First-principles data

We ran HSE06 on the (001) surface of CsHg2GaSe4 (I222) (9.1 Å film) and found that its ionisation energy is 6.2 eV.
When the (110) surface plane of BaScAuTe3 (Cmcm, #63) (4.2-Å-thick slab) is calculated with LDA (remark: doubtful: it includes the strain energy of another functional's geometry), the surface energy is 0.7 J m-2.
We ran optB88-vdW on a sheet of Hf2Pt2S3Se5 (Cm) (2 layers) (remark: doubtful) and found that its E_vac − E_CBM is 5.0 eV.
We ran GAM on Sc2ZrAlC (P4/mmm) and found that its stiffness matrix element C33 is 288.4 GPa, its stiffness matrix element C44 is 93.18 GPa, its Poisson's ratio (Voigt–Reuss–Hill average) is 0.177, its isotropic aggregate VP is 7.883 km s⁻¹, its polycrystalline transverse sound velocity is 4.938 km s⁻¹ and its θD from the mean sound velocity is 618.4 K.
When a neutral N vacancy (site 5 of 7) in Ga6AlN7 (Cm) (28-atom cell) is calculated with PBEsol, the calculated maximum bandgap in the neighbourhood of the Fermi energy is 1.972 eV and the calculated HOMO-LUMO gap is 0.000 eV.
We ran r2SCAN on Au3Zn (R-3m) and found that its unit-cell edge length a is 2.944 Å and its c-axis length is 26.82 Å.
When the (001) surface plane of orthorhombic BaSiO3 (18.7-Å-thick slab) is calculated with PBEsol+D3 (remark: doubtful: it includes the strain energy of another functional's geometry), the surface energy is 0.7 J m-2.
When a Fe dopant on a Sn site in Ti2Sn (P63/mmc, #194) (1 out of 12) is calculated with HSE06, the substitutional energy is 2.5 eV.
We ran r2SCAN on HfTi2MoN4 (P-3m1) and found that its N(E) within ~0.4 eV of EF is 0.448 states/eV per atom.
We ran PBEsol on the (110) surface plane of Ta3W5 (P4/mmm, #123) (6.8-Å-thick slab) and found that its surface energy is 3.4 J m-2.
We ran PBEsol on a (100) film of RuRh3 (about 8 Å thick, with Fe for the outermost Ru) and found that its electron work function is 5.0 eV.
When a P dopant on an O site in Cu6InO8 (I4/mmm, #139) (1 out of 16) is calculated with PBEsol, the substitutional energy is 2.9 eV.